bare NiAl (110) substrate, Ru atom (in a molecule with no bond to the surface; bonded to 10 C) of intact adsorbed Ru(EtCp)2, θ = 1.08 nm⁻²
functional: RPBE ΔSCF on r2SCAN+rVV10 geometries
remark: not checked against measurements; the hole is probably overscreened in this small cell; a charge-transfer final state, so the main line may lie higher; less sure for a transition metal in a compound
core-level Ru 3d5/2 binding-energy shift (relative to Ru bonded to 10 C in gaseous Ru(EtCp)2, after adding the adsorbate-free surface's work function): -0.60 eV

Al3Nb [I4/mmm], interstitial H, D022 structure
functional: r2SCAN + defect scattering theory
remark: not checked against measurements; only the initial slope, as a whole at.% may add far less; may not be converged with the cell's size
orientationally averaged specific residual resistivity (dilute limit): 12.2 μΩ cm per at.%
dilute-limit defect resistivity per at.% for current along a: 11.4 μΩ cm per at.%
Δρ0,c per at.% in the dilute limit: 13.6 μΩ cm per at.%

amorphous Ga-Zn-O with Ga:Zn = 5:1, O atom (neighbours Ga at 1.84 Å (which has 5 O), Ga at 1.85 Å (4 O), Ga at 1.94 Å (5 O), Ga at 2.30 Å (5 O)), undefected host, quenched structure no. 2
functional: HSE06 ΔSCF on r2SCAN geometries
remark: not checked against measurements; a learned potential made the glass
O 1s chemical shift in binding energy, referenced to the average of all O sites in the defect-free film: -0.04 eV

clean Cu(111) surface after addition of 1.5 F/nm², recoil ejection of CuF from the surface, kick along the outward normal to the group CuF as a whole with ligands that it shared with its neighbours, which has 9 Cu-Cu and 2 F-Cu bonds to the surface and whose Cu lies 1.40 Å below the highest atom, 0.66 nm² cell at 0 K, one trajectory after a recoil of 5.423 eV
functional: r2SCAN molecular dynamics
remark: may be off, as the trajectory didn't conserve energy well
force on the CuF group directed back towards the surface at 15.36 fs: 1.66 eV/Å
force on the CuF group directed back towards the surface at 30.81 fs: 1.64 eV/Å
force on the CuF group directed back towards the surface at 47.17 fs: 1.45 eV/Å
force on the CuF group directed back towards the surface at 66.33 fs: 1.48 eV/Å
force on the CuF group directed back towards the surface at 89.22 fs: 1.09 eV/Å
force on the CuF group directed back towards the surface at 115.37 fs: 0.60 eV/Å

tantalum arsenide (TaAs) [I41md]
functional: PBEsol + non-self-consistent spin-orbit coupling on rescaled r2SCAN geometries
remark: not checked against measurements
bulk ballistic G/A along [001] (T = 300 K): 0.0195 ×10¹⁵ S/m²

gas-phase dissociative electron attachment e⁻ + AlMe2(StBu) → AlMe(StBu)⁻ + CH3
functional: B2GP-PLYP-D3(BJ)//ωB97X-D3(BJ)
remark: not checked against measurements
thermodynamic threshold energy at 0 K: 2.06 eV

O vacancy with added N near the amorphous SiO2/amorphous InGaZnO4 interface, 1.6 Å from interface 1 on the amorphous SiO2 side
functional: r²SCAN
remark: one site in one model; not checked against measurements
passivation reaction energy referenced to N2 molecules, with the Fermi level at mid-gap of amorphous InGaZnO4 (negative = exothermic): 1.93 eV
ΔE_pass for NH3 → passivated defect + 3/2 H2, EF at midgap of a-InGaZnO4 (negative = exothermic): 2.92 eV

amorphous Si3N4 film surface with NH2 and NH site densities of 4.3 and 4.3 nm⁻², respectively, reaction Mo(CO)6 → Mo(CO)5* + CO at a full inhibitor layer of hexafluoroacetylacetone (enol) (bound by Hhfac + NH2* → C5HO2F6* + NH3; 1.7 per nm²), less one molecule per cell,, surface cell area 1.16 nm², p = 10 Pa
functional: transition-state theory on rev-vdW-DF2//r2SCAN+rVV10
remark: not checked against measurements; its edge-sharing tetrahedra may be unusually reactive; one patch of a glass that a learned potential made; the slab has a lower form; with estimated vibrations
log10 of the site-normalised net rate (s⁻¹) at 150 °C, parallel reactions not considered: -14.0
log10 of the site-normalised net rate (s⁻¹) at 250 °C, parallel reactions not considered: -11.4
log10 of the site-normalised net rate (s⁻¹) at 350 °C, parallel reactions not considered: -9.6

reaction 5/2 [AlCl3]2(g) + TiF4(g) + 13/2 H2(g) → Al3Ti(s) + 2 AlClF2(g) + 13 HCl(g)
functional: RPBE//rev-vdW-DF2
remark: this method missed its lab check, putting depositions too far uphill
ZPE-uncorrected reaction energy (electronic energies only): 14.23 eV
free energy of reaction, ΔGr, at 200 °C and a partial pressure of 1 bar for each gas: 10.51 eV
free energy of reaction, ΔGr, at 300 °C and a partial pressure of 1 bar for each gas: 9.75 eV
free energy of reaction, ΔGr, at 400 °C and a partial pressure of 1 bar for each gas: 9.00 eV

amorphous HfO2 film surface with an areal OH density of 6.7/nm², reaction O-H* + HfCp2Me2 → O-Hf(C5H5)Me2* + CpH (HfCp2Me2 = bis(cyclopentadienyl)dimethylhafnium) at a full inhibitor layer of bis(dimethylamino)dimethylsilane (bound by SiMe2(NMe2)2 + H* → SiC4H12N* + C2H7N; 1.7 per nm²), 1.19 nm² surface unit cell
functional: ωB97M-V//r2SCAN+rVV10
remark: not checked against measurements; from a constrained structure, not a true saddle; includes a rearrangement of the surface; one patch of a glass that a learned potential made; the true top may be higher
TS energy relative to separated reactants: 1.74 eV
activation barrier relative to the adsorbed state: 2.50 eV
TS energy on the inhibited surface relative to that on the uninhibited surface, each at its best site: 1.70 eV

AlMe3 on the 2×1-reconstructed Si(100) surface, F-terminated with one F on each dimer atom, coverage 0.85 per nm², reacted: split into AlC2H6F (with F from the surface, on F) and CH3 (on Si), 1 Al-C bond opened
functional: RPBE-D3//r2SCAN+rVV10
remark: not checked against measurements; counts from the monomer, though the vapour can be largely dimers; other products may be lower
reactive adsorption energy E_ads vs. gas-phase adsorbate (more negative = stronger binding): -1.79 eV

ruthenium (Ru) [P63/mmc], (10-10)-oriented surface, non-reconstructed, terrace with the narrow spacing between its top two layers
functional: LDA on rescaled PBEsol geometries
remark: not checked against measurements
work function Φ: 5.1 eV
expt.: Ru (hcp, P63/mmc): work function 5.14 eV (single crystal, (10-10) face)

CH3CH2OH* → CH3CHOH* + H* on Rh(111) already carrying 9.9 × 10¹⁴ CO/cm², 1.01 nm² surface supercell
functional: rev-vdW-DF2
remark: this method missed its lab check on clean surfaces' barriers; the barrier may be too high, as the path starts above the reactants' lowest state; the barrier may be too low, as DFT didn't follow the whole path
ETS − EIS, with the adsorbed reactant as initial state: 0.63 eV

SiH2OH* → SiHOH* + H* on Mo(110)
functional: r2SCAN+rVV10//rev-vdW-DF2
remark: not checked against measurements
ΔE_rxn (species adsorbed separately): -0.47 eV

isolated N⁰–Ba⁰ atom pair, lowest-energy spin-unrestricted solution found
functional: scalar-relativistic Hartree-Fock
remark: unlike r2SCAN's
net number of unpaired spins at a separation of 0.25 Å: 1

dissociative ionization of gaseous GeCl4 into GeCl3 + Cl⁺ + 2 e⁻ by electron impact
functional: B2GP-PLYP-D3(BJ)//ωB97X-D3(BJ)
remark: not checked against measurements
thermodynamic threshold energy at 0 K: 16.65 eV

amorphous phase of InGaZnO4 (270 K/ps quench), O atom (bonded to 1 In, 1 Ga and 1 Zn; 3.41 Å from the defect) at an O vacancy (charge 0; the missing O was bonded to 1 In, 1 Ga and 1 Zn; nearest metals Ga at 1.6 Å, In at 2.4 Å, Zn at 2.5 Å, Zn at 2.8 Å and In at 3.0 Å)
functional: r²SCAN
remark: not checked against measurements; a learned potential made the glass; it may ionize in a larger cell; with the core hole its sign may differ
initial-state ΔBE(O 1s) vs. the O mean in the defect-free film: 0.20 eV
initial-state ΔBE(O 1s) vs. the same atom without the defect: 0.16 eV

gas-phase reaction Si(CH3)3(NHSi(CH3)3) + cyclo[NHSiH2NHSiH2] → Si(CH3)3(NHSiH2NHSiH2NHSi(CH3)3), second reactant: a molecular model of a silazane ring of two Si; surface modeled: silicon nitride
functional: PW6B95-D3(BJ)//ωB97X-D3(BJ)
remark: not checked against measurements; a structure keeps a stray imaginary mode
298 K reaction enthalpy: -103.9 kJ/mol

pyridine adsorbed on a free monolayer of WSe2, not dissociated, surface concentration 0.66E14 cm-2
functional: r2SCAN+rVV10
shortest nonbonded C···Se distance between adsorbate C and surface Se: 3.48 Å

a-In–Ga–Zn–O with cation ratio In:Ga:Zn = 1:1:2, O atom (bonded to 2 In and 3 Zn; to 2 In and 2 Zn without the defect; 3.31 Å from the defect) at interstitial H (charge +1; as a hydroxyl; nearest metals Zn at 2.2 Å, Zn at 2.4 Å, Zn at 2.5 Å, Ga at 2.5 Å and In at 2.7 Å)
functional: r²SCAN
remark: not checked against measurements; a learned potential made the glass; without the cell's charged background, about 0.2 eV higher per unit of positive charge; with the core hole its sign may differ
initial-state ΔBE(O 1s) vs. the O mean in the defect-free film: -0.05 eV
initial-state ΔBE(O 1s) vs. the same atom without the defect: 0.49 eV

gaseous CF3CH2CH3, name: 1,1,1-trifluoropropane
functional: B2GP-PLYP-D3(BJ)//ωB97X-D3(BJ)
ionization energy without geometry relaxation: 12.96 eV
IP_ad: 11.58 eV

α-quartz germanium dioxide, missing oxygen atom (v_{O}), charge +1, spin 1/2, about C1 symmetry, nucleus: O with 2 Ge at 1.74 to 1.77 Å, 1.77 Å from the atom with the most spin, the higher in isotropic coupling's size of 2 such
functional: DD-PBE0 on HSE06 geometries
remark: this charge is never the stable one
isotropic hyperfine interaction with the oxygen-17 nucleus: -106 MHz
anisotropic ¹⁷O hyperfine coupling constant b (A∥ = a + 2b): -12.1 MHz
nuclear quadrupole coupling constant of ¹⁷O: -8.00 MHz
atomic spin population (Voronoi partitioning): 0.080 electrons

amorphous Al2O3 film surface with an areal OH density of 7.2/nm², reaction O-[C4H12NSi]* + Mo(NtBu)2(NMe2)2 → O-Mo(NtBu)2(NMe2)* + [C4H12NSi]NMe2 (Mo(NtBu)2(NMe2)2 = bis(tert-butylimido)bis(dimethylamido)molybdenum) at a full inhibitor layer of bis(dimethylamino)dimethylsilane (bound by SiMe2(NMe2)2 + H* → SiC4H12N* + C2H7N; 1.8 per nm²), less one molecule per cell,, surface cell area 1.11 nm², p = 10 Pa
functional: transition-state theory on optB88-vdW//r2SCAN+rVV10
remark: not checked against measurements; an unconfirmed saddle; crowded by its periodic images; one patch of a glass that a learned potential made; other bonds change too; the slab has a lower form; with estimated vibrations
log10 of the rate constant from the adsorbed state in s⁻¹ at 250 °C: -8.3

gallium nitride (GaN), iron on the gallium site (Fe_{Ga}), most favourable atomic arrangement for each defect charge
functional: HSEsol
remark: not checked against measurements
relaxation volume in charge state 0: 0.9 Å3
formation energy sensitivity to equibiaxial tensile strain in the (001) plane for the defect with charge 0, ∂E_form/∂ε: -22 meV/%
formation energy change per unit tensile strain under [100] uniaxial stress, defect charge 0: -7 meV/%

α-quartz SiO2(0001) with 9.7 geminal silanols per nm², etch step (*O)2SiF(OH) + HF(g) → (*O)2SiF2 + H2O(g) (HF replacing OH), 1.44 nm² cell
functional: HSE06-D3(BJ)//r2SCAN+rVV10 with a ωB97M-V cluster correction
remark: r2SCAN+rVV10 missed its lab check on barriers
Ea (from the adsorbed state): 1.07 eV
barrier height relative to the separated reactants: 0.57 eV
backward activation energy Ea,b (adsorbed products as reference): 0.72 eV

MoOCl4* dissociation into MoOCl3* and Cl* on the Si-terminated (112) surface of tetragonal MoSi2 with 12.1 preadsorbed O atoms per nm², 1.24 nm² surface supercell
functional: rev-vdW-DF2
remark: this method missed its lab check on clean surfaces' barriers; the surface itself rearranges; it may split as it lands; the layer has a lower arrangement that the search missed; may include a further rebuilding of the surface; the products may have a lower form, or attract; the top lies below the separated reactants or products
Ea,rev (from separately adsorbed products): -0.24 eV

e + CFClBrI → Br + CFClI+ + 2e (dissociative ionization, gas phase)
functional: r2SCAN-D4//ωB97X-D3(BJ)
thermodynamic threshold energy at 0 K: 10.26 eV

purple plague (AuAl2) [Fm-3m], CaF2 prototype, tensile axis ∥ [100], all other σij = 0
functional: PBEsol
true axial stress σt under 1% tensile strain: 0.73 GPa
true axial stress σt under 2.5% tensile strain: 1.73 GPa
true axial stress σt under 5% tensile strain: 3.38 GPa
true axial stress σt under 7.5% tensile strain: 4.92 GPa
true axial stress σt under 10% tensile strain: 6.51 GPa
true axial stress σt under 12.5% tensile strain: 8.38 GPa

R3m-phase InGaZnO4 doped on the In site at W/(W + In) = 11.1 at.% (1.4×10²¹ W atoms/cm³), gallium and zinc occupying different crystal layers, neutral dopant superlattice, r2SCAN cell parameters of the undoped host, site symmetry m (Cs), SOC excluded
functional: TASK on r2SCAN geometries
remark: not checked against measurements; dopant states pin the Fermi level, so the carrier count is an estimate
spin magnetic moment per dopant atom: 2.93 Bohr magnetons
site-projected magnetic moment of W: 2.31 Bohr magnetons
contribution of W's neighbours to the magnetic moment: -0.11 Bohr magnetons

interstitial C at the asymmetric 35.4° grain boundary (1 -4 1)/(-11 -4 5) (Σ27) in bcc W, site ranked 3 of 77 from the most stable by a learned potential, 0.78 solute atoms per nm²
functional: r2SCAN + Landauer transport
remark: this method missed its lab check on pure metals' clean boundaries; the solute changed the boundary's structure
solute contribution to the specific grain boundary resistance: 0.074 fΩ m²
areal resistance: 1.53 fΩ m²
average reflection probability R for electrons incident from the (1 -4 1) grain: 57.2 %
average reflection probability R for electrons incident from the (-11 -4 5) grain: 56.1 %
specific Landauer conductance (per unit area): 0.3712 ×10¹⁵ S/m²

gaseous GeMeF3, name: trifluoro(methyl)germane
functional: ωB97M-V//ωB97X-D3(BJ)
weight of Ge-centered 4p orbitals in the relaxed anion's excess-electron orbital: 32 %
weight of Ge-centered 4s orbitals in the relaxed anion's excess-electron orbital: 28 %
weight of F-centered 2p orbitals in the relaxed anion's excess-electron orbital: 24 %
weight of C-centered 2p orbitals in the relaxed anion's excess-electron orbital: 6 %
fraction of the relaxed anion's excess-electron orbital outside the occupied free-atom shells: 5 %
excess-electron orbital RMS radius (optimised anion): 1.8 Å

gas-phase bond fission of SbH2(SiH3) yielding SbH(SiH3) + H
functional: CCSD(T)//ωB97X-D3(BJ)
remark: not checked against measurements
bond dissociation energy at 0 K: 2.76 eV